Calculated properties

[r2SCAN] ZrC [No. 225], slip by 1/6[-1-12] on the (111) plane (remark: not checked against measurements; the energy rises all the way to the end): unstable stacking fault energy (relaxed only along the normal) = 2759 mJ/m², fraction of the slip at the energy's maximum (relaxed only along the normal) = 1
[r2SCAN+rVV10] α-cristobalite SiO2(101) surface with 4.9 single silanol groups per nm², gain peak (mostly the N-C stretch of CH2 bonded to C and N) in the infrared difference spectrum (after less before, reacting groups only, field normal to the surface, 20 cm-1 line width) of the step O-H* + Hf(NEtMe)4 → O-Hf(NEtMe)3* + HNEtMe, in-plane cell area of 1.6 nm² (remark: not checked against measurements; the product may have lower forms): infrared intensity gained (per cell, as that of one line of the same height) = 26 km/mol